Calculated properties

[HISS] Zr₄FeGa(110) slab [P4/mcc, #124], 9.1 Å thin film: calculated band gap E_g = 0.0 eV
[HSE06] ordered In₀.₂Ga₀.₈P(100) slab [I4̄m2, #119], 3.9 Å thin film: calculated band gap E_g = 2.5 eV
[SCAN+rVV10] SrCa2Ga2 [I4/mmm]: calculated band gap E_g = 0.0 eV
[r²SCAN] Sc₂Te₃(0001) slab [R3̄c, #167], 9.9 Å thin film: calculated band gap E_g = 1.1 eV